When holes in the valence band of SrGa2B2O7 (#63) is calculated with HSE06 + SOC, the thermopower at 900 K for a doping level of 1e+18 cm⁻³ is 858 μV/K, the thermopower at 900 K for a doping level of 1e+19 cm⁻³ is 659 μV/K, the thermopower at 900 K for a doping level of 1e+20 cm⁻³ is 461 μV/K and the thermopower at 900 K for a doping level of 1e+21 cm⁻³ is 263 μV/K.